First-principles data

| Formula | Symmetry | System | Functional | Remark | Result |
|---|---|---|---|---|---|
| VIn7Se8 | Cm | far pair | HSE06+D3(BJ) | doubtful: it includes the strain energy of another functional's geometry | interaction energy of the pair (negative for attraction) -0.068 eV |
| NbMoSSe3 | Pmm2 | Te substituting for S, 1 in 4 | rVV10 | - | density of states within about 0.4 eV of the Fermi level 0.575 states/eV per atom |